Simulation summary

Compound & Case & Functional & Remark & Result \\
\hline
pristine am-Al2O3 surface & surface Al atom (bonded to 3 O, and to Cl of the adsorbate; 0.2 Å below the adsorbate-free surface's top heavy atom) beside reacted HfCl4 (split into Cl3Hf (on Al and O) and Cl (on Al)), at a coverage of 0.90/nm² & PBEsol ΔSCF on r²SCAN+rVV10 geometries & its lab check passed, but had no case like this; one small patch, and a learned potential made the glass; its calibration, in a metal, may not carry over; other products may be lower & Al 2p3/2 binding energy (referenced to the vacuum level of the adsorbate-free surface, calibrated to one measured line) 80.31 eV \\
clean RuAl(110) surface & surface Al atom (bonded to 6 Ru and 2 Al, and to F of the adsorbate; 0.2 Å above the adsorbate-free surface's top heavy atom; one of 2 alike) beside intact adsorbed TiF4, at a coverage of 1.00/nm² & r²SCAN ΔSCF on r²SCAN+rVV10 geometries & its lab check passed, but had no case like this; its calibration, in a metal, may not carry over & Al 2p3/2 BE (vs. EF, one-point calibration to experiment) 72.36 eV \\
AlN(10-10) with one NH2 on each surface Al atom and one H on each surface N atom & Al atom (in C2H5Al; bonded to C, and to 3 N of the surface) of the adsorbed product of the step N-H* + N-AlEt2* → (N)2AlEt* + C2H6 (earlier: AlEt3 monomer binds at N-H and loses Et as C2H6), at a coverage of 1.08/nm² & HSE06 ΔSCF on r²SCAN+rVV10 geometries & its lab check passed, but had no case like this; its calibration, in a metal, may not carry over; the product may have lower forms & Al 2p3/2 binding energy (referenced to the vacuum level of the adsorbate-free surface, calibrated to one measured line) 77.41 eV \\
clean NiAl(110) surface & surface Al atom (bonded to 6 Ni and 2 Al, and to O of the adsorbate; 0.4 Å above the adsorbate-free surface's top heavy atom) beside intact adsorbed SiMe3(OMe), at a coverage of 1.08/nm² & RPBE ΔSCF on r²SCAN+rVV10 geometries & its lab check passed, but had no case like this; its calibration, in a metal, may not carry over & Al 2p3/2 BE (vs. EF, one-point calibration to experiment) 72.92 eV \\